First-principles data

Formula; Symmetry; Theory; Result
Sc3GaO; Pm-3m; DFT-r2SCAN; formation energy -1.66 eV per atom
MgGeN2; R3m; r²SCAN+D3(BJ); volume 11.8 Å³ per atom